Computed values

LiTiPt2 [I4/mmm, no. 139]; r2SCAN meta-GGA; E_f: -0.92 eV atom⁻¹
RuCu2Al7 [P4/mnc, no. 128], (102) face; r2SCAN meta-GGA; surface formation energy: 1.55 J m-2
VCrB2 [Amm2, no. 38]; r2SCAN meta-GGA; V/N: 8.6 A^3/atom
Y4Zr3O12 [P-1]; r2SCAN meta-GGA; modulus of rigidity (G): 78 GPa; elastic modulus: 203 GPa
ScAlCO [P63mc, no. 186]; Boltzmann equation in r2SCAN; fractional contribution of intermode tunnelling to κ_ph at T = 300 K from the phonon Boltzmann equation in r2SCAN: 0.59 %; κ_L anisotropy (max/min) at 300 K from the r²SCAN phonon BTE: 1.17; smallest principal value of the lattice thermal conductivity tensor at 300 K from the Boltzmann transport equation with r²SCAN: 23.79 W/(m K); mean ratio of phonon line width to phonon frequency at 300 K (DFT-BTE, r2SCAN): 0.93 %; direction-averaged lattice contribution to the thermal conductivity at 300 K from Boltzmann transport theory at the r2SCAN level: 26.40 W/(m K)
TaIr2 [Cmcm, no. 63]; r2SCAN meta-GGA (remark: the magnetic order is undecided); magnetization M: 0.06 μB per atom
ReGe2 [C2/m, no. 12]; r2SCAN meta-GGA; mass density: 11.40 g/cc; cohesive energy per atom: 5.07 eV atom⁻¹; D(E_F): 0.38 per eV per atom
rock-salt ScSe [Fm-3m]; G0W0 from r2SCAN; inelastic lifetime τ of 2 eV electrons in the G0W0 approximation: 1.88 fs; λ_IMFP of electrons at an energy of 2 eV (G0W0): 0.6 nm; λ_IMFP of electrons at an energy of 5 eV (G0W0): 0.5 nm; τ_h at 2 eV (G₀W₀): 2.1 fs; inelastic scattering length of holes at 2 eV in the G0W0 approximation: 1.1 nm
Li5H4 [P-3m1, no. 164]; r2SCAN+rVV10, for the best-conducting or the mean polarisation; photon energy at which the interband ε_2 reaches 1 for the best-conducting or the mean polarization: 3.94 eV; lowest plasmon resonance energy (max-conductivity or avg. polarization): 1.63 eV
SbAsSe3 [P21/c, no. 14]; r2SCAN+rVV10; compression modulus: 20 GPa
V3Mn4Al [Im-3m, no. 229]; r2SCAN+rVV10; mass density: 6.22 g/cc; E_compound − E_competing phases: -4 meV per atom; cohesive energy per atom: 4.36 eV atom⁻¹; D(E_F): 0.37 per eV per atom
Pd2Sb [Cmc21], (130) surface; r2SCAN meta-GGA; work function Φ: 4.69 eV
KSrNb2O6F [Ima2, no. 46], temperature: 300; HSE06 hybrid DFT; κ_L,c (300 K, BTE, HSE06): 1.71 W/(m K)
L10 PdZn [P4/mmm]; r2SCAN meta-GGA; square root of the Fermi-surface average of v_F²: 12.05 10⁵ m/s; ω_p,a: 6.36 eV; plasma frequency along the b axis: 6.36 eV; unscreened plasma frequency along c: 9.26 eV
LuBiO4 [P4/nbm, no. 125]; HSE06 hybrid DFT; V/N: 12.6 A^3/atom
MgHgSi2P4 [I-4]; HSE06 hybrid DFT; computed direct band gap: 2.21 eV